r2SCAN run on La2Ag2O2SeS (P4mm) finished: frequency of the strongest IR mode = 293 cm^-1, maximum IR mode intensity = 2707 km/mol, total infrared intensity = 5623 km/mol, highest infrared-active longitudinal optical mode frequency = 531 cm^-1
r2SCAN+rVV10 and r2SCAN run on Ba(NH3)2(BH4)2 (Pnc2) finished: frequency of the strongest IR mode = 2389 cm^-1, maximum IR mode intensity = 416 km/mol, total infrared intensity = 5089 km/mol, highest infrared-active longitudinal optical mode frequency = 3544 cm^-1
r2SCAN run on Be2SnSiAs4 (I-4) finished: frequency of the strongest IR mode = 495 cm^-1, maximum IR mode intensity = 615 km/mol, total infrared intensity = 1923 km/mol, highest infrared-active longitudinal optical mode frequency = 552 cm^-1
r2SCAN run on Y2Ag2SeS3 (Cm) finished: frequency of the strongest IR mode = 201 cm^-1, maximum IR mode intensity = 742 km/mol, total infrared intensity = 3582 km/mol, highest infrared-active longitudinal optical mode frequency = 319 cm^-1
r2SCAN run on SrBi2O6 (P-31m) finished: frequency of the strongest IR mode = 440 cm^-1, maximum IR mode intensity = 3025 km/mol, total infrared intensity = 5337 km/mol, highest infrared-active longitudinal optical mode frequency = 583 cm^-1
r2SCAN+rVV10 and r2SCAN run on Bi6GeTe10 (R-3m) finished: frequency of the strongest IR mode = 31 cm^-1, maximum IR mode intensity = 5559 km/mol, total infrared intensity = 10350 km/mol, highest infrared-active longitudinal optical mode frequency = 152 cm^-1
r2SCAN run on Mg2SeS (I-42d) finished: frequency of the strongest IR mode = 310 cm^-1, maximum IR mode intensity = 373 km/mol, total infrared intensity = 1348 km/mol, highest infrared-active longitudinal optical mode frequency = 399 cm^-1
r2SCAN run on KMgCl3 (potassium magnesium chloride) (P4/mbm) finished: frequency of the strongest IR mode = 278 cm^-1, maximum IR mode intensity = 326 km/mol, total infrared intensity = 1107 km/mol, highest infrared-active longitudinal optical mode frequency = 349 cm^-1
r2SCAN+U and HSE06 run on MgFeO(BO3) warwickite finished: frequency of the strongest IR mode = 1158 cm^-1, maximum IR mode intensity = 1397 km/mol, total infrared intensity = 5941 km/mol, highest infrared-active longitudinal optical mode frequency = 1469 cm^-1
r2SCAN+U and HSE06 run on Ca4MnO5 (I4/m) finished: frequency of the strongest IR mode = 251 cm^-1, maximum IR mode intensity = 1918 km/mol, total infrared intensity = 6945 km/mol, highest infrared-active longitudinal optical mode frequency = 581 cm^-1
r2SCAN+U and HSE06 run on In2V2O7 (Cm) finished: frequency of the strongest IR mode = 355 cm^-1, maximum IR mode intensity = 3808 km/mol, total infrared intensity = 19301 km/mol, highest infrared-active longitudinal optical mode frequency = 843 cm^-1
r2SCAN run on Sm3CuSnS7 (P63) finished: frequency of the strongest IR mode = 222 cm^-1, maximum IR mode intensity = 1375 km/mol, total infrared intensity = 4734 km/mol, highest infrared-active longitudinal optical mode frequency = 394 cm^-1